DFT results

Crystal	System	Theory	Remark	Result
β-Si3N4(0001) surface with 6.0 NH2/nm² and 6.0 NH/nm²	reaction N-H* + SiCl4 → N-SiCl3* + HCl (first ligand exchange), 1.50 nm² simulation cell	rev-vdW-DF2//r2SCAN+rVV10	r2SCAN+rVV10 missed its lab check on barriers; a lower path may exist	transition-state energy relative to the separated reactants -0.08 eV; reverse barrier (from the adsorbed state) 0.28 eV
borophosphosilicate glass with three B and two P to 14 Si (modelled as Si28B6P4O75)	reaction B-O + CH3OH → B-OCH3 + H-O of one molecule with one B-O bond, mean over 3 typical bonds	r2SCAN on r2SCAN+rVV10 geometries	barely checked against measurements; the glass is a bond-switching model; probably about 0.2 eV too low, to judge by coupled cluster on molecules; at some sites the attacked bond doesn't fully break; at some sites the energy may include a settling of the glass	TS energy (relative to the isolated molecule and bare glass) 1.61 eV
Si52N56H16 model of Si-rich a-SiN:H with 13% hydrogen content	reaction Si-Si + NH3 → Si-NH2 + H-Si of one molecule with one Si-Si bond, single representative site, bond length 2.36 Å, nearest neighbors 1 H, 2 N and 1 Si for the attacked Si and 3 N and 1 Si for the leaving Si, whose other bonds lie at 104°, 107° and 116° to the breaking bond	r2SCAN+rVV10	barely checked against measurements; the glass is a bond-switching model; probably about 0.2 eV too low, to judge by coupled cluster on molecules	TS energy (relative to the isolated molecule and bare glass) 2.26 eV; activation energy relative to the molecule's lowest-energy state next to the bond 1.31 eV
a-Si:H with C_H = 10 at.% (simulation cell: H12Si108)	reaction Si-H + HBr → Si-Br + H2 of one molecule with one Si-H bond, one 1.49 Å target bond screened for a low TS, attacked Si coordinated by H (1.49 Å), Si (2.37 Å), Si (2.42 Å) and Si (2.48 Å), leaving H coordinated by 1 Si	rev-vdW-DF2 on r2SCAN+rVV10 geometries	barely checked against measurements; a learned potential made the glass; other bonds change too; some cells of the glass have a lower form; probably about 0.2 eV too low, to judge by coupled cluster on molecules; the highest of 3 saddles; a higher saddle may lie on the way; the gap nearly closes, so one determinant may be unreliable	TS energy (relative to the isolated molecule and bare glass) -0.02 eV
(101) α-cristobalite SiO2 bearing 4.9 NH2 groups per nm²	etch step (*O)3Si(NH2) + HCl(g) → (*O)2SiCl(NH2) + *OH (HCl breaking the Si-O back bond), lateral cell size: 1.63 nm²	r2SCAN+rVV10	this method missed its lab check on barriers; a higher saddle may lie on the way; the surface is metastable, as it has a lower form	transition-state energy relative to the separated reactants 1.06 eV; reverse barrier 0.33 eV
non-crystalline SiC hydrogenated to 42 at.% H (cell formula Si40C44H60)	reaction Si-Si + HBr → Si-Br + H-Si of one molecule with one Si-Si bond, single representative site, bond length 2.31 Å, nearest neighbors 1 H, 2 C and 1 Si for the attacked Si and 2 C and 2 Si for the leaving Si, whose other bonds lie at 103°, 113° and 114° to the breaking bond	r2SCAN+rVV10	barely checked against measurements; the glass is a bond-switching model; other bonds change too; probably about 0.2 eV too low, to judge by coupled cluster on molecules; the highest of 2 saddles	TS energy (relative to the isolated molecule and bare glass) 1.75 eV; activation energy relative to the molecule's lowest-energy state next to the bond 1.38 eV
organosilica glass (SiCOH) with Si:CH3 = 3:1 (model composition Si30C10O55H30)	reaction Si-CH3 + HBr → Si-Br + CH4 of one molecule with one Si-CH3 bond, one site picked for a low-lying TS, d(Si–C) = 1.83 Å, attacked Si bound to 3 O + 1 C, leaving C to 3 H + 1 Si, ∠Si–C–X = 110°, 110°, 112°	r2SCAN+rVV10	barely checked against measurements; the glass is a bond-switching model; probably about 0.2 eV too low, to judge by coupled cluster on molecules	TS energy (relative to the isolated molecule and bare glass) 1.38 eV; activation energy relative to the molecule's lowest-energy state next to the bond 1.61 eV
amorphous hydrogenated carbon (a-C:H) containing 36 at.% hydrogen (C96H54 model)	reaction C=C + HBr → C(Br)-CH of one molecule with one C=C bond, at a typical 1.32 Å C=C bond, attacked C bonded to 3 C, the other C bonded to 3 C at 116° and 126° to the bond	rev-vdW-DF2 on r2SCAN+rVV10 geometries	barely checked against measurements; the glass is a bond-switching model; probably about 0.2 eV too low, to judge by coupled cluster on molecules	TS energy (relative to the isolated molecule and bare glass) 1.86 eV
amorphous phase of WO3	reaction W-O + HCl → W-Cl + H-O of one molecule with one W-O bond, for one representative 1.81 Å W–O bond, attacked W coordinated by 4 O, leaving O by 2 W, W–O–W angle 124°	r2SCAN+rVV10	barely checked against measurements; a learned potential made the glass; its cells are open ones, with large voids; probably about 0.2 eV too low, to judge by coupled cluster on molecules; the search is unsure in glasses with a metal; the attacked bond doesn't fully break	TS energy (relative to the isolated molecule and bare glass) 0.50 eV; activation energy relative to the molecule's lowest-energy state next to the bond 1.03 eV
H-covered Ge(111) with one adatom bound to each topmost Ge	etch step (*Ge)SiI3 + H(g) → *Ge• + SiHI3(g) (H• breaking the last Si-Ge back bond, from the Si side), lateral cell size: 1.25 nm²	RPBE//r2SCAN+rVV10	r2SCAN+rVV10 missed its lab check on barriers; a lower path may exist; any barrier to the etchant's arrival is left out; for an etchant aimed at that atom, though a free one may go elsewhere; semilocal DFT tends to lower or remove radicals' barriers	transition-state energy relative to the separated reactants -0.85 eV; reverse barrier height measured from the adsorbed product state 0.88 eV; overall Ea (max. rise from any state to a later one, incl. desorption) 0.08 eV
hydroxylated rutile SnO2(110), with 4.7 terminal OH and 4.7 bridging OH per nm²	reaction O-H* + GaCl3 → O-GaCl2* + HCl (first ligand exchange), 1.29 nm² cell	rev-vdW-DF2//r2SCAN+rVV10	r2SCAN+rVV10 missed its lab check on barriers; a lower path may exist; sensitive to the slab's thickness	transition-state energy relative to the separated reactants -0.34 eV; activation energy of the reverse reaction starting from the adsorbed products 0.22 eV
amorphous phase of TiO2	reaction Ti-O + CH3OH → Ti-OCH3 + H-O of one molecule with one Ti-O bond, for one 2.08 Å Ti–O bond chosen for its low-energy transition state, attacked Ti coordinated by 5 O, leaving O by 2 Ti, Ti–O–Ti angle 143°	r2SCAN on r2SCAN+rVV10 geometries	barely checked against measurements; a learned potential made the glass; other bonds change too; probably about 0.2 eV too low, to judge by coupled cluster on molecules; the search is unsure in glasses with a metal; the attacked bond doesn't fully break	TS energy (relative to the isolated molecule and bare glass) 0.59 eV; activation energy relative to the molecule's lowest-energy state next to the bond 0.20 eV
amorphous InGaZnO4	reaction Zn-O + NH3 → Zn-NH2 + H-O of one molecule with one Zn-O bond, mean over 2 typical bonds	rev-vdW-DF2 on r2SCAN+rVV10 geometries	barely checked against measurements; a learned potential made the glass; probably about 0.2 eV too low, to judge by coupled cluster on molecules; the search is unsure in glasses with a metal; the molecule may have easier ways to react; at some sites the attacked bond doesn't fully break	TS energy (relative to the isolated molecule and bare glass) 2.20 eV
SiOCN (amorphous, 11 at% H, model formula Si40O40N18C10H14)	reaction Si-N + CH3OH → Si-OCH3 + H-N of one molecule with one Si-N bond, one reaction site picked for a low-lying product, bond length 1.75 Å, first shell of the attacked Si: 2 O and 2 N, of the leaving N: 3 Si at 125° and 126° to the bond	r2SCAN+rVV10	barely checked against measurements; the glass is a bond-switching model; probably about 0.2 eV too low, to judge by coupled cluster on molecules	TS energy (relative to the isolated molecule and bare glass) 0.80 eV; activation energy relative to the molecule's lowest-energy state next to the bond 1.60 eV
amorphous phase of MgSiO3	reaction Si-O + H2 → Si-H + H-O of one molecule with one Si-O bond, lowest-lying among such bonds considered	r2SCAN on r2SCAN+rVV10 geometries	barely checked against measurements; a learned potential made the glass; probably about 0.2 eV too low, to judge by coupled cluster on molecules; the search is unsure in glasses with a metal	TS energy (relative to the isolated molecule and bare glass) 1.72 eV
hydrogenated amorphous SiCN with 21 atomic percent hydrogen (simulated as Si46N32C26H28)	reaction Si-H + H2 → Si-H + H2 of one molecule with one Si-H bond, lowest-lying among such bonds considered	r2SCAN+rVV10	barely checked against measurements; the glass is a bond-switching model; this glass's gap and easiest reactions may be those of defects; probably about 0.2 eV too low, to judge by coupled cluster on molecules	TS energy (relative to the isolated molecule and bare glass) 2.16 eV